| formula | symmetry | system | method | remark | result |
|---|---|---|---|---|---|
| AlNTi2 | P6_3/mmc, No. 194 | oxygen interstitial migration | PBEsol on rescaled r²SCAN geometries | not checked against measurements | activation energy for migration in the (001) plane neglecting zero-point energy 1.61 eV; migration energy Em within the (001) plane including r2SCAN ZPE 1.60 eV |
| amorphous mixed oxide of indium, gallium and zinc in the atomic proportions 10:1:1 | - | O atom (bonded to 3 In and 1 Ga; to 2 In and 1 Ga without the defect; 2.65 Å from the defect) at two interstitial H from a split H2 (charge 0; as one H on metal and a hydroxyl; the metals nearest to either H are In at 1.9 Å, In at 2.0 Å, In at 2.5 Å, In at 2.6 Å and In at 2.7 Å) | r2SCAN | such values missed their lab check; a learned potential made the glass | ¹⁷O quadrupole coupling constant (C_Q) 2.98 MHz; asymmetry parameter η of the electric field gradient tensor 0.86 |
| initially bare Nb(110), after adsorbing 6.5 F per nm² | - | 0.92 nm² cell | r²SCAN+rVV10 | - | q_Nb from Bader analysis before modification, averaged over surface Nb that will bond to 1 added F -0.10 e; mean net atomic charge (Bader) after modification, surface Nb with 1 added F neighbors 0.20 e; average initial length of the Nb–Nb back bonds left unbroken by the modification, for surface Nb atoms that bond to 1 added F 2.827 Å; avg. Nb-Nb back bond length, modified surface, intact bonds, surface Nb with 1 added F 2.835 Å |
| Sb2Te3 | - | tellurium recoil atom, tetradymite structure, 6 bonded Sb neighbours, 140-atom simulation cell, 0 K, lattice from r2SCAN+rVV10, PKA velocity along [0.07 -1 0.93 0.13], misaligned 47° from the nearest bond direction, straight-line closest approach 1.9 Å to the Te atom 4.0 Å downstream, single MD trajectory after a 13.1 eV recoil | RPBE on r²SCAN geometries | not checked against measurements | maximum potential energy along the trajectory relative to the perfect crystal 8.96 eV |
| clean (001) surface of InAs in the β2(2×4) structure | - | reaction AsH2C(CH3)3(g) → AsHC(CH3)3* + H* (dissociative adsorption; AsHC(CH3)3 goes to the In atom and H to the As atom) at a threefold atom at the trench's edge and the dimer atom that it bears (bare In and bare As), 2.96 nm² surface cell | RPBE//r²SCAN+rVV10 | not checked against measurements | binding energy before reaction (negative if bound) -0.02 eV; reaction energy ΔE, separated reactants → product 0.13 eV |
| Mo | Im-3m | free-standing 1.95 nm diameter [100] nanowire, 60 atoms per repeat | r2SCAN | - | fraction of bulk bonds broken in the ideal cut (bond cutoff 3.28 Å) 14 %; fraction of atoms with CN < CN_bulk in the ideal bulk-truncated structure 47 % |
| amorphous In-Ga-Zn oxide (In:Ga:Zn = 1:1:2) | - | O atom (neighbours Zn at 1.88 Å (which has 4 O), Zn at 1.88 Å (4 O), Zn at 1.94 Å (4 O); 3.63 Å from the defect) at an O vacancy with one H 4.8 Å away (charge -1; as H on metal; the missing O was bonded to 1 In and 2 Zn; the metals nearest to the vacant site are In at 1.4 Å, Zn at 2.0 Å, Zn at 2.5 Å, Zn at 3.1 Å and Zn at 3.3 Å) | LAK on r²SCAN geometries | such values missed their lab check; a learned potential made the glass; metals trap two of the electrons, and in HSE06 such forms are almost never as stable as charge +1 | ¹⁷O quadrupole coupling constant (C_Q) 4.48 MHz; asymmetry parameter η of the electric field gradient tensor 0.61 |
| otherwise H-terminated Si(001)-2×1 | - | band of the antisymmetric deformation of SiH3 bonded to Si (2 modes per cell) at the reacting site after the step SiH3CH3(g) → SiH3* + CH3* (at the two atoms of one dimer (bare Si and bare Si)), cell area 2.4 nm² | PBEsol | not checked against measurements; the product may have lower forms; rough, from few k-points | total in-plane IR intensity per cell (both components added) 120 km/mol |
| interstitial N at the coincidence interface of NiAl(110) with N-terminated wurtzite AlN(000-1) | - | one solute atom per 0.93 nm², matched at 8:11 surface cells, rotated by 12.4°, AlN strained by 3.7% and -2.7% | r2SCAN | this method missed its lab check; an idealized interface, with no sites tried inside the AlN; on the faces it's nearly two separate defects; the conductor would break within itself first; includes a transfer of charge that parted faces wouldn't have | Rice-Wang change in work of separation per solute atom, solute on the AlN fracture surface (negative if embrittling) 0.67 eV; change in interfacial work of separation ΔW_sep per area, solute on the AlN side after fracture 0.12 J m⁻² |
| C_O defect near the interface between amorphous HfO2 and the amorphous InGaZnO4 beneath it | - | a-InGaZnO4 side of interface 2, d = 3.7 Å | HISS | one site in one model; the glass itself may hold the carrier; includes a wider rearrangement of the stack; an unsure charge correction; the same calculation in HSE06 missed its lab check | (+6/+4) charge transition level above the a-InGaZnO4 VBM 3.21 eV |
| bare Ir(111) | - | ordered monolayer of the phosphonic acid C11H25O3P (R-PO(OH)2 → RPO3H* + ½ H2, R = undecyl), 5.24 molecules per nm², 1 per cell | optB88-vdW on rev-vdW-DF2 geometries | not checked against measurements; a thicker slab probably binds a little more strongly | SAM formation energy per molecule vs the unfunctionalized surface and gas-phase precursor (negative if exothermic) -2.49 eV |
| NiSi2 | Fm-3m, No. 225 | vacancy-mediated migration of calcium, replacing silicon, with a silicon-site vacancy as its partner | PBEsol on r²SCAN geometries | the same calculation in r2SCAN missed its lab check | extrinsic diffusion activation energy (fixed vacancy concentration) 0.72 eV |
| wurtzite GaN | - | pair made of arsenic incorporated on the nitrogen sublattice and arsenic incorporated on the nitrogen sublattice (As_N–As_N), charge +1, spin 1/2, about Cs symmetry, nucleus: Ga with 4 N at 1.93 to 1.95 Å, 5.05 Å from the atom with the most spin, mean of 2 alike | HSE06 | - | CQ(⁶⁹Ga) -5.92 MHz; ηQ 0.50; Voronoi spin population of the atom 0.005 electrons; integrated s spin density inside the atomic PAW sphere 0.001 electrons; p-orbital spin population in the atom's PAW sphere 0.004 electrons; d-orbital spin population in the atom's PAW sphere 0.002 electrons |
| monoclinic ZrO2 | P21/c | Si on Zr's site next to Si on Zr's site, charge -1, spin 1/2, about C1 symmetry, nucleus: Zr with 7 O at 2.08 to 2.46 Å, with the most spin | HSE06 | hardly checked against measurements for such a metal; this charge is never the stable one; much of the isotropic part may be the PAW potential's error; the isotropic part is numerically unsure by about 3 MHz; the orbital term is left out, and may be large; the isotropic part lacks core polarization | ⁹¹Zr Fermi contact term A_iso 54.9 MHz |
| interstitial O at the (011) twin boundary in NiSi with the MnP structure | - | solute coverage of one atom per 0.66 nm² | PBEsol | not checked against measurements | segregation energy from its most stable form, which pushes one Ni off its site into an interstice, in bulk NiSi (negative if bound) (most stable site) -0.46 eV |
| CH3CH(CH3)OH* → CH3CH(CH3)O* + H*, Rh(111), 2.5 Me-amd nm⁻² precoverage | - | 1.57 nm² cell, Me-amd: N,N'-dimethylacetamidinate | optB88-vdW//rev-vdW-DF2 | the same calculation in rev-vdW-DF2 missed its lab check on clean surfaces' barriers; any barrier to entering the layer is left out | transition-state energy relative to the gas-phase reactant -0.26 eV |
| amorphous In2O3 | - | O atom (bonded to 4 In; 2.46 Å from the defect) at an O vacancy holding two H (charge 0; as two H on metals; the missing O was bonded to 4 In; nearest metals In at 2.1 Å, In at 2.2 Å, In at 2.4 Å, In at 2.9 Å and In at 3.9 Å) | LAK on r²SCAN geometries | such values missed their lab check; a learned potential made the glass | ¹⁷O quadrupole coupling constant (C_Q) 1.79 MHz |
| bare rutile SnO2(110) | - | ordered monolayer of the phosphonic acid C7H9O3P (R-PO(OH)2 → RPO3H* + H*, R = benzyl, H* on a surface anion), 4.66 molecules/nm², 2 per cell | rev-vdW-DF2 | this kind of calculation missed its lab check; sensitive to the slab's thickness; such tilts were far too large; not every molecule is bonded to the surface; a proton has passed between the heads, so the equation gives their average form | mean tilt angle θ of the tails relative to the surface normal 14 degrees |
| Si DB with Si_2O backbonding near the HfO2/Si(001) interface | - | 0.6 Å into the Si from interface 2, the lower (001) face of Si against HfO2, total charge 0, reaction: Si• + H2O → Si-OH + H | HISS | one path at one site in one model; the released atom ends up bonded, not free; an end point may not be fully relaxed; more than one step, with one saddle converged; the path dips below its start; not checked against measurements | Ea (forward) 1.10 eV |
| interfacial Pt in the Cu(111)/Ta-TaN(0001) coincidence interface (Ta-terminated TaN, WC structure type) | - | one solute per 0.66 nm² of interface, lattice-matched at 4:3 surface cells with a 30° twist, mismatch strain of -0.6% and -0.6% taken up by TaN | PBEsol | not checked against measurements; an idealized interface, with no sites tried inside the TaN | E_seg at the most favorable segregation site, relative to a substitutional site in bulk Cu (negative if bound) -0.43 eV |
| layered hexagonal (held flat) GaN with Ca on 8.33% of the cation sites and Ti on 8.33% of the cation sites | - | clamped to the wurtzite phase's (0001) plane at +2% biaxial strain, one quasi-random Ga40Ca4Ti4N48 cell | r²SCAN+rVV10 | - | effective coordination number (ECN) of N 3.3; average length of bonds to N 1.921 Å |
| polar Pca2₁ phase of ZrO2 with 6.25 cat.% Zn and 6.25 cat.% W | - | zero stress, one Zr28Zn2W2O64 special quasirandom structure (SQS) | PBEsol | - | mean static relative permittivity at constant strain 28.0; static relative permittivity εr along the long axis a at constant strain 23.5; εb at fixed strain (static) 30.8; static dielectric constant along the polar c axis at fixed strain 29.8 |
| transition state of the gas-phase oxidative addition Ru(C2H5)Cp(CO) + PH3 → RuH(C2H5)(PH2)Cp(CO) | - | singlet reaction channel | ωB97X-D3(BJ) | - | imag. freq. (abs. value) 628 cm^-1; net charge of the first reactant fragment from Hirshfeld population analysis -0.06 e |
| AlN(0001), with three F for every four top Al atoms | - | surface Al atom (bonded to 3 N, and to C of the adsorbate; 1.8 Å below the adsorbate-free surface's top heavy atom) beside reacted ZnEt2 (split into C2H5Zn (on F) and C2H5 (on Al)), coverage 1.00 per nm² | r²SCAN+rVV10 | the slab has an unscreened polarization field; other products may be lower | shortest Al-N bond distance 1.85 Å; longest Al–N bond length 1.88 Å; Al(surface)-C(adsorbate) bond distance 2.36 Å |
| α-quartz SiO2 | P3221 | Al on Si's site next to As on Si's site, net spin 1 μB at charge -1 and 0 μB at charge -2 | HSE06 + one-dimensional multiphonon theory | one charge is never the lowest (negative U); the pair isn't bound at some charges; the repulsion is overstated; such values missed their lab check badly, and real capture can be far faster | direct non-radiative multiphonon capture cross-section for electrons at 300 K, defect initially in charge state -1 4e-19 cm²; direct non-radiative multiphonon capture cross-section for electrons at 150 K, defect initially in charge state -1 1.4e-20 cm²; direct non-radiative multiphonon capture cross-section for electrons at 450 K, defect initially in charge state -1 2e-18 cm²; electron capture coefficient Cn at 300 K by direct multiphonon capture, initial charge state -1 6.7e-12 cm³/s; local Arrhenius activation energy of the electron-capture cross-section σn at about 300 K, trap charge -1 before capture 0.11 eV |
| parallel bilayer of H-WTe2 on HfS2 sliding from AbC AbA to AbC BcB stacking | - | stacking written from the bottom layer up, anion sites capitalized, lattice mismatch fully accommodated by strain | optB86b-vdW | not checked against measurements; rough, as the gap is nearly or fully closed; sensitive to the choice of valence shells | interlayer binding energy (in AbC AbA stacking) 24.08 meV/Å²; sliding barrier (out of AbC AbA stacking) 21.15 meV per unit cell; sliding barrier per area (out of AbC AbA stacking) 1.919 meV/Å²; sliding barrier (out of AbC BcB stacking) 10.88 meV per unit cell; peak interlayer shear stress (out of AbC AbA stacking) 439 MPa |
| amorphous In-Ga oxide (In:Ga = 2:1) | - | O atom (bonded to 2 In and 1 Ga at 1.84 to 2.11 Å), defect-free, quenched sample 8 | LAK on r²SCAN geometries | such values missed their lab check; a learned potential made the glass | ¹⁷O quadrupole coupling constant (C_Q) 4.40 MHz |
| ZnO(0001) (wurtzite, hydroxylated, 5.6 bridging OH/nm²) | - | surface Zn atom (bonded to 3 O, and to F of the adsorbate; 1.5 Å below the adsorbate-free surface's top heavy atom) beside intact adsorbed BF3, adsorbed at a surface density of 0.92 × 10¹⁴ per cm² | PBEsol ΔSCF on r²SCAN+rVV10 geometries | its lab check passed, but had no case like this; the slab has an unscreened polarization field; the slab's own field lowers the top's lines by roughly 0.2 eV against the substrate's; a bond of the surface opens | binding energy offset of the zinc 2p3/2 photoemission peak from the substrate's own peak 0.33 eV |
| second transition state in the aqueous cleavage of the Si-Si bond of Si(OH)F-Si on an edge of a ten-atom cage cut from silicon and capped with H, as on a (100) face (a cluster model of silicon) by water (helped by NH3) | - | 3 further explicit waters, etchant at 1 mol/L, associative path; at this point: Si-Si breaks | ωB97M-V/SMD//B3LYP-D4 | - | WBI of the Si–Si bond to the leaving group 0.34; intrinsic atomic orbital (IAO) charge on the Si center 1.45 e; IAO partial charge of the leaving silicon atom -0.33 e |
| SiH3 adsorbed on Si-terminated IrSi(011) (axes b < a < c) precovered with 4.4 PF3 per nm² | - | surface cell area 1.57 nm² | RPBE//rev-vdW-DF2 | the same calculation in rev-vdW-DF2 missed its lab check on clean surfaces; an adsorbed state may be short-lived | formation energy with SiH4(g) and H2(g) as reference states 0.36 eV; change in adsorbate binding energy from the clean surface (positive = weakened, negative = strengthened) 1.26 eV |
| bare WC(0001), ending in W | - | ordered monolayer of the amine C4H11N (R-NH2 → RNH2*, R = butyl), 3.9 molecules/nm², 2 per cell | BEEF-vdW on rev-vdW-DF2 geometries | not checked against measurements | SAM formation energy per molecule vs the unfunctionalized surface and gas-phase precursor (negative if exothermic) -1.06 eV; Φ_bare 5.11 eV |
| amorphous mixed oxide of indium, gallium and zinc in the atomic proportions 3:1:1 | - | O atom (bonded to 4 In at 2.12 to 2.37 Å), non-defective cell, melt-quench realization 7 | LAK on r²SCAN geometries | such values missed their lab check; a learned potential made the glass | ¹⁷O quadrupole coupling constant (C_Q) -2.08 MHz |